[ωB97M-V//r2SCAN+rVV10] AlCl3 on the bare (111) surface of bixbyite In2O3, molecular adsorption, coverage 0.56 nm⁻² (remark: not checked against measurements): adsorption energy using one-half the total energy of free Al2Cl6 as the zero = -2.76 eV
[LAK on r2SCAN geometries] amorphous indium gallium zinc oxide with an atomic ratio of In:Ga:Zn = 2:1:1, Ga atom (bonded to 4 O; 3.46 Å from the defect) at an O vacancy (charge +2; the missing O was bonded to 2 In and 1 Zn; nearest metals In at 2.2 Å, Zn at 2.4 Å, In at 2.4 Å, In at 3.1 Å and Zn at 3.2 Å) (remark: such values missed their lab check; a learned potential made the glass): ⁷¹Ga quadrupole coupling constant (C_Q) = 26.5 MHz
[r2SCAN] reduced-density amorphous InGaZnO4 (ρ = 5.24 g cm⁻³), O atom (bonded to 2 Ga and 1 Zn; 3.15 Å from the defect) at an O vacancy (charge 0; the missing O was bonded to 2 Ga and 1 Zn; nearest metals Ga at 1.5 Å, Ga at 1.6 Å, Zn at 1.9 Å, Zn at 3.1 Å and Ga at 3.7 Å) (remark: such values missed their lab check; a learned potential made the glass): nuclear quadrupole coupling constant C_Q of ¹⁷O = 4.06 MHz, quadrupolar asymmetry parameter ηQ = 0.82
[B2GP-PLYP-D3(BJ)//ωB97X-D3(BJ)] gas-phase dissociative ionization e⁻ + InF3(SMe2) → InF3⁺ + Me2S + 2 e⁻ (remark: not checked against measurements): thermodynamic threshold (T = 0 K) = 14.53 eV